Computed values

Calculations on Y₅Pd₂Cd (space group I4/mcm) with r²SCAN yield a volume of 26.0 A^3/atom.
Calculations on Ag on Ag(100), at 330 K and 2 ML/s with PBE barriers and bonds in kinetic Monte Carlo yield a decimal logarithm of the island density per square centimetre of 12.54 and a proportion of seed left uncovered after 1 monolayers of 8.28 %.